{"compound": "TiN(100) (clean surface)", "system": "reaction Y(MeCp)3 → Y(MeCp)2* + MeCp* (Y(MeCp)3 = tris(methylcyclopentadienyl)yttrium) at a full inhibitor layer of aniline (bound by aniline → C6H6N* + ½ H2; 4.5 per nm²), 1.78 nm² slab cell, gas phase at 10 Pa", "method": "transition-state theory on rev-vdW-DF2//r2SCAN+rVV10", "remark": "not checked against measurements; a surface atom is drawn up, over an unknown barrier; from a constrained structure, not a true saddle; its electronic state is in doubt; with estimated vibrations", "log10 k_fwd (k_fwd in s⁻¹, adsorbed reactant) at 250 °C": -40.3}
{"compound": "amorphous HfO₂ with 6.7 × 10¹⁴ F atoms/cm²", "system": "reaction Ru(tmm)(CO)3 → Ru(tmm)(CO)2* + CO (Ru(tmm)(CO)3 = tricarbonyl(trimethylenemethane)ruthenium) at a full inhibitor layer of butanethiol (bound by BuSH + F* → C4H9S* + HF; 4.2 per nm²), 1.19 nm² slab cell, gas phase at 10 Pa", "method": "transition-state theory on ωB97M-V//r2SCAN+rVV10", "remark": "not checked against measurements; a higher saddle may lie on the way; a surface atom is drawn up, over an unknown barrier; an unconfirmed saddle; one patch of a glass that a learned potential made; the slab has a lower form; with estimated vibrations", "log10 k_fwd (k_fwd in s⁻¹, adsorbed reactant) at 250 °C": -16.8}